Within rev-vdW-DF2, tetragonal ordered InP$_{0.5}$As$_{0.5}$ (P$\bar{4}$m2, no. 115) (remark: without LO-TO splitting) is found to have a top zone-centre optical mode of 283 cm^-1.
Within LAK, monoclinic TiZr$_2$HfO$_8$ (C2/m, no. 12) is found to have a calculated bandgap of 2.97 eV.